Simulation summary

## Al₃Te₄ (space group Fd-3m)
MACE-MPA-0 (machine-learned potential) results
enthalpy of formation: -0.40 eV atom⁻¹

## Nb₃ZrSi₄ (space group Pmm2)
r2SCAN results
remark: doubtful: it includes the strain energy of another functional's geometry
enthalpy of formation: -0.36 eV atom⁻¹

## Sc₃Y₂N₅ (space group C2/m)
PET-MAD-S 1.6 (machine-learned potential) results
enthalpy of formation: -2.08 eV atom⁻¹

## SnCuS₂ (space group P4mm)
optB86b-vdW results
remark: doubtful: it includes the strain energy of another functional's geometry
enthalpy of formation: -0.30 eV atom⁻¹

## SnGeTe4, sheet
PBE results
remark: doubtful: it includes the strain energy of another functional's geometry
enthalpy of formation: 0.04 eV atom⁻¹

## Pd₂LaGe₃ (space group P6/mmm)
r2SCAN results
enthalpy of formation: -0.58 eV atom⁻¹

## ordered Ru₂Hf₀.₅Zr₀.₅Si₂ (space group P4/mmm)
PBEsol results
enthalpy of formation: -0.79 eV atom⁻¹

## AlCo₂CuO₄ (space group C2/m)
AM05 results
remark: doubtful: it includes the strain energy of another functional's geometry
enthalpy of formation: -0.97 eV atom⁻¹

## AlIn₂AsSb₂ (space group I-4m2)
PBE results
remark: doubtful: it includes the strain energy of another functional's geometry
enthalpy of formation: -0.17 eV atom⁻¹

## CoFe7N2 (space group P4/mmm)
PBE results
enthalpy of formation: -0.03 eV atom⁻¹

## Mo₂TaS₃Se₃ (space group P3m1)
PBE+D3(BJ) results
enthalpy of formation: -0.89 eV atom⁻¹

## Al₂RuB₆ (space group R-3m)
PBE results
enthalpy of formation: -0.02 eV atom⁻¹